Calculated properties

crystal & symmetry & case & functional & remark & result \\
\hline
cubic SrTiO3 & Pm-3m & Co_Ti center & HSE06 hybrid DFT & less sure for a partly filled d or f shell; a charge may not be stable; the host's gap is unsure; this method missed its lab check & transition level ε(2+/1+) measured from the VBM 0.45 eV; transition level ε(2+/1+) measured down from the CBM 2.88 eV; transition level ε(1+/0) measured from the VBM 0.48 eV; transition level ε(1+/0) measured down from the CBM 2.85 eV; transition level ε(0/1-) measured from the VBM 0.64 eV; transition level ε(0/1-) measured down from the CBM 2.69 eV \\
m-HfO2 & - & N_O center, in its lowest form at each charge & DD-r2SCAN & not checked against measurements & transition level ε(4+/2+) measured from the VBM 1.60 eV; pressure coefficient of ε(+4/+2) − EV -17 meV/GPa; shift per unit pressure of the (+4/+2) trap depth measured from the conduction band edge, EC − ET 25 meV/GPa \\